Simulation summary

## zinc-blende Ge0.5Si0.5 (F-43m, cubic), erbium-for-germanium substitution, ordered structure, charge state +1, off-center Er, free-carrier scattering neglected, defect concentration 1 × 10²⁰ cm⁻³
r2SCAN + T-matrix and Boltzmann transport results
remark: this method missed its lab check on dopants that give free carriers; the real, disordered material conducts heat much less well; sensitive to a small gap between the defect's levels
lattice thermal conductivity at 300 K (free paths limited by boundaries to 20 nm): 6.48 W/(m K)
lattice thermal conductivity at 300 K (free paths limited by boundaries to 100 nm): 11.2 W/(m K)
lattice thermal conductivity at 300 K (free paths limited by boundaries to 1000 nm): 16.2 W/(m K)

## monoclinic HfO2 (P21/c), Ba on Hf's site next to Sr on Hf's site, charge -2, on the O site with 3 Hf at 2.04 to 2.14 Å, atom: Sr with 7 O at 2.27 to 2.88 Å, part of the defect
r2SCAN meta-GGA results
Bader charge of Sr (ground state): 1.57 e

## α-cristobalite SiO2(101) slab bearing 4.9 single silanols (≡Si-OH) per square nanometer of surface, band of the bend of OH bonded to Si (mixed with the bend of OH bonded to Ge; the highest in wavenumber of 3 such; one mode per cell) at the reacting site before the step Ge-O-H* + Hf(NMe2)4 → Ge-O-Hf(NMe2)3* + HNMe2 (earlier: GeCl4 binds at O-H and loses Cl as HCl, then H2O replaces the grafted group's Cl with OH, releasing HCl (three times)), in-plane cell area of 1.6 nm²
rev-vdW-DF2 results
remark: such values missed their lab check in r2SCAN+rVV10
harmonic wavenumber: 1040 cm-1

## vacancy-compensated In-doped ZnO in the layered hexagonal phase, kept flat, with 8.33% In and 4.17% vacancies per cation site, unstressed, disorder represented by a single Zn42In4O48 quasirandom cell
r2SCAN+rVV10 results
volume per cation site: 22.91 Å³
c/a ratio: 1.303

## monoclinic ZrO2 (P21/c), Si on Zr's site next to Ti on Zr's site, charge +1, spin 1/2, about C1 symmetry, nucleus: Zr with 7 O at 2.02 to 2.46 Å, 2.12 Å from the atom with the most spin
HSE06 hybrid DFT results
remark: a lower, rearranged state exists; the isotropic part is numerically unsure by about 3 MHz; the isotropic part lacks core polarization
isotropic ⁹¹Zr hyperfine coupling a: 13.0 MHz

## dissociation of adsorbed H2O2 into 2 OH* on Rh(111) precovered with 1.9 EtCp nm⁻², in-plane cell area 1.57 nm²
harmonic transition-state theory on r2SCAN+rVV10//rev-vdW-DF2 results
remark: the same calculation in rev-vdW-DF2 missed its lab check on clean surfaces' barriers; any barrier to entering the layer is left out; the slab's lower magnetic state isn't used
log10 of the reaction probability per collision from the gas (300 °C, if the layer doesn't block it): 0.0

## diamond(100)-(2×1), with one H on each dimer atom, after adsorbing 2.0 HCl per nm², 1.01 nm² cell
r2SCAN+rVV10 results
remark: a rebuilt layer, which a real surface needn't reach; from a provisional projection
mean H-Cl ICOHP (added H bonded to 1 Cl): -7.68 eV
mean H-Cl bond order ICOBI (added H bonded to 1 Cl): 0.87

## tetragonal Al2SbAs (P-4m2), Ti replacing Al (Ti_Al), ordered phase of the alloy
G0W0 from r2SCAN + r2SCAN+rVV10 relaxation energies results
remark: spin-orbit coupling matters here, and is left out; less sure for a partly filled d or f shell; not converged with the cell's size; not checked against measurements
transition level above valence band (+1/0): 0.82 eV

## amorphous gallium zinc oxide with an atomic Ga:Zn ratio of 1:2, O atom (bonded to 4 Zn; 3.25 Å from the defect) at interstitial H (charge +1; as a hydroxyl; nearest metals Ga at 2.4 Å, Zn at 2.5 Å, Zn at 2.6 Å, Zn at 2.8 Å and Ga at 2.9 Å)
HSE06 on r2SCAN geometries results
remark: such values missed their lab check; a learned potential made the glass; includes a lasting rearrangement of the glass
quadrupole coupling C_Q of ¹⁷O: 1.92 MHz

## Ga replacing Hf near the interface of an amorphous HfO2 layer on amorphous In3GaZn2O8, z = 0.1 Å into a-In3GaZn2O8 (z = 0 at interface 1), bonding neighbors: 6 O
HSE06 hybrid DFT results
remark: one site in one model; a metastable level; the glass itself may hold the carrier; involves a charge at which the stack's own anions bond to each other; this method missed its lab check
transition level above valence band of amorphous In3GaZn2O8 (+1/0): 1.67 eV
transition level below conduction band of amorphous In3GaZn2O8 (+1/0): 0.60 eV
transition level above valence band of amorphous HfO2 (+1/0): 2.08 eV
transition level below conduction band of amorphous HfO2 (+1/0): 3.48 eV

## amorphous gallium zinc oxide with an atomic Ga:Zn ratio of 1:1, O atom (bonded to 1 Ga and 2 Zn; 3.98 Å from the defect) at an O vacancy (charge 0; the missing O was bonded to 2 Ga and 1 Zn; nearest metals Ga at 1.5 Å, Ga at 1.7 Å, Ga at 3.5 Å, Ga at 3.6 Å and Zn at 3.6 Å)
r2SCAN meta-GGA results
remark: not checked against measurements; a learned potential made the glass; includes a lasting rearrangement of the glass; with the core hole its sign may differ
initial-state O 1s binding-energy shift (relative to its element's mean in the defect-free film): -0.38 eV
initial-state O 1s binding-energy shift (relative to the same atom without the defect): -0.03 eV

## α-Al2O3 (R-3c), Mg replacing Al paired with Mg replacing Al (Mg_Al–Mg_Al), charge +1, spin 3/2, about C1 symmetry, nucleus: O with 4 Al at 1.87 to 2.14 Å, 2.46 Å from the atom with the most spin
HSE06 hybrid DFT results
remark: the ground state is unsure
net p spin on the atom (in its PAW sphere): 0.191 electrons